* Si(100)-(2×1), with one OH and one H on each dimer, and every OH on the same side of the row versus amorphous SiO2 with 4.1 OH per nm², initial uptake of tetrakis(ethylmethylamido)hafnium with no inhibitor, precursor at 10 Pa: transition-state theory on ωB97M-V//r2SCAN+rVV10 (no better than guessing on published processes) (remark: r2SCAN+rVV10 missed its lab check on sticking probabilities; first steps on ideal surfaces, not a film's selectivity; one patch of a glass that a learned potential made; the slab has a lower form; this approach missed its lab check on selectivity; uptake on SiO2 may be too high; uptake on hydroxylated Si may be too high) log10 of the uptake rate on hydroxylated Si over that on SiO2 (150 °C) 0.0, log10 of the uptake rate on hydroxylated Si over that on SiO2 (250 °C) 0.0, log10 of the uptake rate on hydroxylated Si over that on SiO2 (350 °C) 0.0